DFT results

Crystal  Symmetry  Theory  Formation energy from the elements [eV atom⁻¹]  experiment
LaCuAs  P6_3/mmc  r²SCAN+rVV10  -1.08  -
BaCa2  P-3m1  DFT-r2SCAN  0.04  -
β-Ga2O3  C2/m  r²SCAN+rVV10  -2.15  formation enthalpy = -1083.5 kJ/mol (298 K)
calcium magnesium nitride  P-3m1  DFT-r2SCAN  -0.98  -
K2TlBi  Fm-3m  r²SCAN+rVV10  -0.33  -
LuScIr2  Fm-3m  DFT-r2SCAN  -1.04  -
Ba2C12HF  P-6m2  DFT-r2SCAN  -0.51  -
ScSbTe3  Pnma  r²SCAN+rVV10  -0.76  -
Ba6SrBi3F8  P4/mmm  DFT-PBEsol  -2.90  -
CoNi  I4_1/amd  DFT-r2SCAN  -0.01  -
Hf3TiNi4Ge4  P-43m  DFT-r2SCAN  -0.78  -
tetragonal strontium ferromolybdate  I4/m  DFT-r2SCAN  -2.60  -